Simulation summary

crystal, symmetry, theory, lowest zone-centre optic mode frequency (negative when imaginary) [cm⁻¹]
tetragonal Sr3Pb5O8, I4mm, SevenNet-l3i5 (machine-learned potential), 31.87